DFT results

Sn diffusion along the coincidence interface of Cu(111) with Ti(0001), domain matching at 4:3 surface unit cells, 30° twist, Ti carrying strains of -0.6% and -0.6%
functional: RPBE
remark: the same calculation in r2SCAN missed its lab check; an idealized interface; may depend on the cell's width
migration energy of the substitutional tin–copper vacancy complex along [-101]: 0.70 eV
migration energy of the substitutional tin–copper vacancy complex along [1-21]: 0.70 eV

CH<sub>3</sub>O* on Cl-precovered Mo(110), 5.3 Cl nm⁻², cell cross-section 1.12 nm^2
functional: rev-vdW-DF2
sum of net atomic Bader charges over the adsorbate: -0.57 e
adsorption-induced work function shift Δφ: -0.39 eV
highest-frequency harmonic mode of the adsorbate: 3028 cm^-1